With revPBE, we obtain for the (110) surface of NaScHgCd (space group P4mm) (7.4 Å film) (remark: doubtful: it includes the strain energy of another functional's geometry) a γ_surf of 0.81 J m-2.
With PBEsol, we obtain for a neutral V_Ba center in BaSrSi4 (space group P2/m) (24-atom supercell) an average outward movement of the atoms coordinating the defect site of -0.054 angstrom and a maximum host-atom displacement Δr_max of 0.079 angstrom.